r²SCAN gives a vanadium atom occupying a Hf lattice site in monoclinic hafnium dioxide (spin-polarized, total moment 1 μB at charge state 0 and 2 μB at charge state -1) (remark: the host also self-traps holes; such barriers missed their lab check, and real ones can be far lower) a Marcus barrier height for hole trapping at the defect with charge -1 of 0.29 eV.